DFT results

- ordered Mg0.5Zn0.5Pd (P4/mmm, tetragonal), P4/mmm order with 67% unlike pairs: HSE computed Eg 0.0 eV
- InPd6Ge (Fmmm, orthorhombic): r²SCAN computed Eg 0.0 eV
- PbBr4 (C2/c), at 8 GPa: HSE06+D3 computed Eg 1.8 eV
- Cs2PbGe2Te4 (C2/m): HSE computed Eg 1.0 eV
- AgScBaTe3 (Cmcm, orthorhombic): HSE computed Eg 0.9 eV
- C6I2N4Te2 (P2_1/c, monoclinic), at 6 GPa: r²SCAN+D3(BJ) computed Eg 0.0 eV
- TiMg6O8 (Fm-3m, cubic): CAM-B3LYP computed Eg 8.8 eV
- Zn4RuLu (F-43m, cubic): HISS+SOC computed Eg 0.0 eV